Compound	System	Method	Remark	Result
near-interface N vacancy in SiO2/GaN(1-100)	0.5 Å into the GaN from interface 1, total charge +1, reaction: the N vacancy + H2 → 2 H on its cations	HSE06 + transition-state theory with a kT/h prefactor	one path at one site in one model; may include a change elsewhere in the stack; only one step of a longer route, starting from an intermediate; not checked against measurements	log10 of the zero-point-energy-corrected forward reaction frequency in Hz (s⁻¹) at 125 °C 9.4; log10 of the zero-point-energy-corrected forward reaction frequency in Hz (s⁻¹) at 400 °C 11.1; decadic logarithm of the ZPVE-corrected rate constant of the reverse reaction in s⁻¹ at 125 °C -6.2; decadic logarithm of the ZPVE-corrected rate constant of the reverse reaction in s⁻¹ at 400 °C 1.8
amorphous InGaZnO4	Zn atom (neighbours O at 1.94, 2.01 and 2.04 Å; H at 1.68 Å; nearest metal In at 2.94 Å; 1.68 Å from the defect) at an O vacancy holding one H (charge -1; as H on metal; the missing O was bonded to 3 In and 1 Zn; nearest metals In at 1.7 Å, Zn at 1.7 Å, In at 2.1 Å, In at 2.5 Å and Ga at 3.6 Å)	r2SCAN	such values missed their lab check; a learned potential made the glass; it may ionize in a larger cell; metals trap two of the electrons, and in HSE06 such forms are almost never as stable as charge +1	C_Q(⁶⁷Zn) 12.8 MHz; quadrupole asymmetry parameter η 0.54
Si(100)-(2×1), with one OH and one H on each dimer, and every OH on the same side of the row	reaction O-H* + AlMe2(OiPr) → O-AlMe(OiPr)* + CH4 (first ligand exchange), 1.18 nm² cell	RPBE//r2SCAN+rVV10	not checked against measurements	adsorption energy prior to reaction (negative values indicate binding) -0.24 eV; reaction energy with reactants and products at infinite separation -1.37 eV; final-state energy with the by-product desorbed, referenced to the isolated reactants (best site found) -1.70 eV; pre-desorption reaction energy E_rxn (vs. separated reactants) -1.23 eV; desorption energy E_des of the gaseous product -0.14 eV
oxidation of the Ge-H bond of GeH2(GeH3)-H (Ge cluster model) by H2O2(aq) with HCl(aq)	3 extra explicit H2O, preassociated etchant at 1 mol/L, concerted oxidation	r2SCAN-D4/SMD//B3LYP-D4	this method missed its lab check; the change with temperature is unreliable; B3LYP-D4 and ωB97M-V disagree, so the saddle may be misplaced; ωB97M-V's barriers for Ge and SiGe are far above those from measured etch rates	log10 of the pseudo-first-order Eyring rate constant per bond in s⁻¹ at 80 °C and 1 mol/L preassociated etchant 0.4
cyclo[CH(SiI2)CHCHCHCH] on the Si/Ti-terminated C54 TiSi2(131) surface (a < b < c setting)	-	rev-vdW-DF2	this method missed its lab check; some starts fell apart, so it may be short-lived	reaction energy of formation from gaseous HI, SiH4, CH4 and H2 1.34 eV
an O dangling bond (backed by two Hf) with added H near the interface of amorphous HfO2 on monolayer WS2	1.2 Å into the amorphous HfO2 from interface 2	HSE06+D3(BJ)	one site in one model; shallow levels aren't counted; a lower structure may be missing	q (stable for all E_F in the 1L-WS2 gap) 0.00 e
the aqueous conversion of [Ca(C2H7O7P2)(H2O)5]⁺ (distorted pentagonal bipyramidal, singlet, ligand bound by 2 phosphoryl O, protonated at alcohol O and phosphoryl O ×3) to [Ca(C2H7O7P2)(H2O)4]⁺ (octahedral, singlet, ligand bound by 2 phosphoryl O, protonated at alcohol O and phosphoryl O ×3)	balanced by liquid water; ligand, in any protonation state: 1-hydroxyethane-1,1-diphosphonate	LC-ωPBE-D3(BJ)/SMD//B3LYP-D4 with no outer waters	not checked against measurements	Gibbs energy change under standard-state conditions at 25 °C 2.4 kJ mol⁻¹
clean aluminum (111) surface	ordered monolayer of the alkyne C10H18 (R-C≡CH → RCC* + ½ H2, R = octyl), 3.63 molecules per square nanometre, with 1 in the computational cell	BEEF-vdW on rev-vdW-DF2 geometries	not checked against measurements; a thicker slab binds a little more weakly	reaction energy per molecule relative to the uncoated surface and gas-phase molecules (negative = favorable) -0.91 eV